- ordered Sn$_{0.25}$Si$_{0.75}$O$_{2}$ (P2/m, No. 10), +1.8% shear, axes [010] and [100]: PBEsol mean distance to the closest neighbouring atom 1.810 angstrom, shortest bond length from Sn to its first coordination sphere 1.983 angstrom, longest Sn–X distance (X = first-shell neighbor) 2.078 angstrom
- 8H-ZnS, under biaxial strain of -4.5% in the (0001) plane, other dimensions fixed: PBEsol mean distance to the closest neighbouring atom 2.251 angstrom, shortest bond length from S to its first coordination sphere 2.250 angstrom, longest S–X distance (X = first-shell neighbor) 2.260 angstrom